First-principles data

At the r²SCANh level, CaGeO3 wollastonite shows a static dielectric constant of 7.4. Experiment gives CaGeO3 (perovskite, Pnma) a static permittivity of 25 (approximate, decompressed high-pressure phase, infrared reflectivity). At the HSE06 level, Al2MgO4 spinel shows a static dielectric constant of 8.0. As measured, it has a static permittivity of 8.4 (spinel, single crystal, 298 K, at 1 MHz). At the r2SCAN level, betaII-ZnLi2SiO4 shows a static dielectric constant of 6.2. At the r²SCANh level, TiZr3O8 [P1, No. 1] shows a static dielectric constant of 22.2.